Calculated properties

formula  space group  system  method  remark  result
polar orthorhombic (Pca21) ZrO2 with uncompensated vacancies on 3.12% of the O sites  -  (111) film at -2% biaxial strain, Zr32O62 cell, lowest unconstrained path found for polarization reversal in 32 formula units  HSE06 on r2SCAN+rVV10 geometries  -  theoretical energy band gap (at the transition state) 2.24 eV
Ir interstitial in a-SiBCN with 8% H  -  total charge 0, sample mean over the set of cells  r2SCAN  not checked against measurements; the glass is a bond-switching model; the guest binds to a flaw of the glass in some cells; charge or spin leaves the guest in some cells; an electronic state is unsure; may be too low, as a lower state was found; a lower path may be missing  barrier to diffuse 10 Å from its lowest-energy site 4.89 eV
(001) SnF₄  -  reaction Sn(OH)* + F* + H2O(g) → Sn(OH)2* + HF(g) at a top Sn atom (originally bonded to 6 F), surface area of 1.65 nm² per cell  r2SCAN+rVV10  not checked against measurements  reaction energy of ligand uptake -0.11 eV
rhombohedral Bi2Te3  R-3m  S on Te's site, on the 6c site with 3 Bi + 2 Te neighbours at a mean 3.36 Å, in the growth that favours it most, with chemical potentials relative to the elements of -0.35 eV for S and 0 eV for Te  r2SCAN+rVV10 with HSE06 band edges  not checked against measurements  formation energy at the VBM for charge state +2 0.94 eV; formation energy at the VBM for charge state 0 0.35 eV; defect formation enthalpy with the Fermi energy at midgap 0.35 eV
a free-standing (011) film of 8 cation layers cut from polar orthorhombic (Pca21) Hf0.5Zr0.5O2  -  polar axis c, Hf and Zr in alternate planes, with 1 HCl taken up on each face per 37 Å² cell  r2SCAN+rVV10  not checked against measurements; includes the effect of the field from its faces' net charge; it may have no barrier to the lower form; only metastable  surface excess stress per side of the slab, parallel to the 5.25 Å cell axis (negative if compressive) -1.06 N/m; surface excess stress per side of the slab, at right angles to the 5.25 Å cell axis (negative if compressive) 0.14 N/m; unsigned excess shear stress τ per film face along the cell's 5.25 Å side 0.26 N/m
CCHCHCHCCHCHC* → CHCHCHC* + CCHCHC* on Rh(111) precovered with 6.0 O atoms/nm²  -  in-plane cell area 1.01 nm²  rev-vdW-DF2  this method missed its lab check on clean surfaces' barriers; the layer rearranges into a higher form than its reference, and a lower one may exist  intrinsic activation energy of the surface step, from the adsorbed reactant 1.16 eV
Al(N(CH3)2)3 adsorbed on Al/Sc-terminated Al3Sc(111) precovered with 3.4 N(CH3)2 per nm²  -  in-plane cell area 2.03 nm²  rev-vdW-DF2  this method missed its lab check on clean surfaces; it binds differently on the clean surface  adsorption energy penalty vs. the clean surface (positive = weaker binding) 1.46 eV
the aqueous cleavage of the Si-N bond of Si(NH2)F2-NHSiH3 (a cluster model of silicon nitride) by HF with HCl  -  3 further explicit waters, etchant at 1 mol/L, its parts already together, associative path  DLPNO-CCSD(T)/CBS//B3LYP-D4 plus ωB97M-V/SMD solvation  this method missed its lab check; probably overstates the barrier, as another protonated group would leave first; ωB97M-V's Si-N barriers are far below those from measured etch rates  Gibbs free energy barrier at 25 °C (largest rise from the reactants or any preceding minimum) 62.4 kJ/mol; decadic logarithm of the Eyring–Polanyi rate per bond in s⁻¹ at 25 °C with the pre-formed etchant complex at 1 mol dm⁻³ 1.9
substrate-free HfO₂ film with a thickness of 6 cation layers, cut parallel to the (001) plane of the polar Pca21 crystal  -  c-axis polarization, 1×2 cell (52 Å²) containing 1 O vacancy and 1 Mg in place of Hf, the dopants in the outermost cation plane on the P− side, with 2 OH⁻ adsorbed on P+ and 2 H⁺ on P−  r2SCAN on r2SCAN+rVV10 geometries  the same calculation in r2SCAN+rVV10 missed its lab check; the doped film is only metastable with the dopants in the middle; includes a lasting rearrangement of the host with the dopants in the middle; includes a rearrangement of a face with the dopants in the middle  magnesium segregation energy relative to the mid-slab position, negative values favorable -0.566 eV per Mg
a shorted capacitor of polar (Pca21) ZrO2 (001) between Mo(110) electrodes  -  8 cation planes thick, bcc Mo strained to fit the film, abrupt single-domain model, polarization counted from cubic fluorite, with 1 O removed for each outermost cation at its top interface, polarized toward the top interface, planes counted from the interface that the polarization points away from  r2SCAN+rVV10  not checked against measurements  average atoms-in-molecules (AIM) charge per cation in cation layer 1 2.42 e; average atoms-in-molecules (AIM) charge per cation in cation layer 2 2.68 e; average atoms-in-molecules (AIM) charge per cation in cation layer 3 2.68 e; average atoms-in-molecules (AIM) charge per cation in cation layer 4 2.68 e; average atoms-in-molecules (AIM) charge per cation in cation layer 5 2.68 e; average atoms-in-molecules (AIM) charge per cation in cation layer 6 2.68 e
amorphous In₂O₃  -  In atom (neighbours O at 2.08, 2.17, 2.17 and 2.34 Å; H at 1.76 Å; nearest metal In at 2.99 Å; 1.76 Å from the defect) at an O vacancy with one H 2.1 Å away (charge -1; as H on metal; the missing O was bonded to 3 In; the metals nearest to the vacant site are In at 1.6 Å, In at 1.8 Å, In at 2.1 Å, In at 3.6 Å and In at 3.8 Å)  LAK on r2SCAN geometries  such values missed their lab check, which had only other elements; a learned potential made the glass; it may ionize in a larger cell; metals trap two of the electrons, and in HSE06 such forms are almost never as stable as charge +1  ¹¹⁵In nuclear quadrupole coupling constant (C_Q) -422 MHz; asymmetry parameter η of the electric field gradient tensor 0.52
water-induced Si–Br bond scission in the Si(SiH₃)₃–Br cluster model of post-halogen-etch Si in aqueous media  -  in neat water with 2 additional explicit waters, associative route  LC-ωPBE-D3(BJ)/SMD//B3LYP-D4  this method missed its lab check; no saddle was found, so a constrained structure stands in for it  first transition-state free energy referenced to the reactants at infinite separation (silicon–oxygen bond formation, 25 °C) 27.2 kJ/mol